Formula	Space group	Method	ΔEf [eV per atom]
LaYGaSn	Amm2	r2SCAN	-0.81
Hf2IrSi2	P4/mbm	r2SCAN	-1.04
Y8Pd2Au	C2/m	r2SCAN	-0.48
LaNiPdSnSb	P4/nmm	r2SCAN	-0.84